DFT results

Q: What does DFT (r2SCAN) give for Pd4Pt4Si in Cm?
A: The E_f is -0.19 eV per atom.

Q: What does BLYP give for Hf_V (site 2 of 2) in ordered VW0.5Mo0.5Si4 in P2/m (1 in 4) (remark: doubtful: it includes the strain energy of another functional's geometry)?
A: The substitution energy E_sub is 0.40 eV.

Q: What does hybrid DFT (HSE06) give for Sb_Mn in Y2ZnMnO6 in C2/m (1 in 4)?
A: The computed largest energy gap near the Fermi level is 2.458 eV, the computed HOMO-LUMO gap is 2.458 eV, the total spin moment per cell is 10 μ_B and the largest on-site spin moment is 3.470 μ_B.

Task: estimate the HISS+SOC result for the (100) surface of Ba4PBiO in I4mm (5.1 Å film).
Answer: computed E_g^dir 0.782 eV

Q: What does DFT (r2SCAN) give for Ca_Y (site 1 of 3) in Y3Sc2InN6 in C2 (1 in 9)?
A: The computed largest energy gap near the Fermi level is 1.278 eV and the computed HOMO-LUMO gap is 0.000 eV.

Q: What does DFT (PBEsol) give for a (11-20)-oriented surface of MgSc4AgZn2 in R-3m (11.9 Å film)?
A: The work function is 3.86 eV.

Q: What does DFT (r2SCAN) give for Mo_W (site 1 of 2) in Mn3WO6 in R-3 (1 in 4) (remark: not the ground state)?
A: The total spin moment per cell is 60 μ_B, the largest on-site spin moment is 4.477 μ_B and the median optical transition energy E_med is 3.458 eV.

Q: What does DFT (r2SCAN) give for BaInBi in P3m1?
A: The average volume per atom is 38.0 Å³/atom.

Q: What does DFT (PBEsol) give for a (110)-oriented surface of GaAl2P3 in Cmc2_1 (7.6 Å film)?
A: The conduction band minimum below the vacuum level is 3.91 eV.

Q: What does DFT (r2SCAN) give for ordered GaP0.25As0.25Sb0.5 in Pmm2?
A: The computed largest energy gap near the Fermi level is 0.386 eV and the computed HOMO-LUMO gap is 0.386 eV.

Q: What does HLE16 give for Hg2MgCd5Te8 in Pm?
A: The CBM effective mass is 0.11 m_0.

Task: estimate the PET-OMAD-S (machine-learned potential) result for ZrSeS in Imma.
Answer: E_f -1.46 eV per atom